DFT results

Formula	Symmetry	Method	Result
NbVW	I4mm	GGA-PBEsol	elastic constant C13 166.0 GPa; elastic constant C33 334.1 GPa; elastic constant C44 25.21 GPa; Poisson's ratio (Hill average) 0.415; longitudinal speed of sound in a polycrystal 4.851 km/s; transverse speed of sound in a polycrystal 1.852 km/s
NbWPt2	Pmmm	SCAN	density of states within about 0.2 eV of the Fermi level 0.671 states/eV per atom; mean Fermi velocity 4.035 10⁵ m/s
ScPdCdZn	F-43m	LAK	energy of formation -0.37 eV/atom
BaPtSb2	P2/m	HSE	energy of formation -0.94 eV/atom
CuAgSiSe3	P21	r²SCAN	energy of formation -0.33 eV/atom
TiZr2N	Immm	PBEsol+DMFT	largest lasting moment of a d shell in the paramagnet 0.149 μB; largest instantaneous moment of a d shell 1.551 μB; mass enhancement of the quasiparticles 1.084
LiSrAs	P4/nmm	r²SCAN+SOC	calculated band gap 1.13 eV
Sr2PtH4	I4/mmm	GGA-PBEsol	volume 14.1 Å³/atom